Simulation summary

[GGA-PBE] GaFe2O4 (space group Imma), +2.4% isotropic strain within the (001) plane: maximum site-projected spin moment = 3.314 μ_B, strain-induced change in total energy = 6.253 meV per atom, mean biaxial stress (tension positive) = 3.805 GPa
[r²SCAN] HgMn2S3 (space group Imm2), ferromagnetic order: maximum site-projected spin moment = 4.429 μ_B
[LAK] γ-HFeO2 (space group Cmcm) (remark: not the ground state): maximum site-projected spin moment = 4.205 μ_B; vs experimental value: HFeO2 (α (goethite), Pnma): ordered moment 4 μB (for Fe)
[r²SCAN] MnRbSe2O6 (space group P63mc): maximum site-projected spin moment = 3.950 μ_B